crystal; system; method; r(O–Al) for the extra bond linking the two reactants [Å]; MBO(O–Al) for the additional bond between reactants 1 and 2; net Hirshfeld charge on the first reactant moiety [e]
exit-channel complex of the gas-phase WH(O)Cl₃ + AlH₃ → WH₂(O)Cl₂ + AlH₂Cl ligand exchange; 2S+1 = 1; ωB97X-V; 1.88; 0.62; -0.07